DFT results

SrCu4As3 in P4/mmm, (101) surface by r2SCAN meta-GGA -> surface energy 0.65 J/m2
ClO3F in R3m, (21-31) face by r2SCAN+rVV10 -> surface energy 0.08 J/m2
Ag3TeSe2 in Imm2, (121) face by DFT (PBEsol) (remark: perhaps lowered by a distortion) -> surface energy 0.25 J/m2
AgAu2Ge2Si3P6 in I-42m, (001) surface by r2SCAN meta-GGA (remark: may be polar) -> surface energy 0.94 J/m2
Au3GdO6 in R-3, (4-3-11) face by r2SCAN meta-GGA (remark: may be polar) -> surface energy 1.14 J/m2
In2MgGeN4 in I-4, (103) face by r2SCAN+rVV10 (remark: may be polar) -> surface energy 2.45 J/m2
Ga2CdSiAs4 in I-42m, (110) face by r2SCAN+rVV10 -> surface energy 0.81 J/m2
Hf5ON4 in I4/m, (110) face by r2SCAN meta-GGA -> surface energy 1.98 J/m2
HgGe6SiSbAs in Imm2, (001) face by r2SCAN meta-GGA -> surface energy 0.15 J/m2
Bi2GeO5 in Cmc21, (110) face by DFT (PBEsol) -> surface energy 0.83 J/m2
GeO in P212121, (101) surface by r2SCAN meta-GGA -> surface energy 0.39 J/m2
SrAcGaTiO6 in P21/m, (001) surface by r2SCAN meta-GGA -> surface energy 1.26 J/m2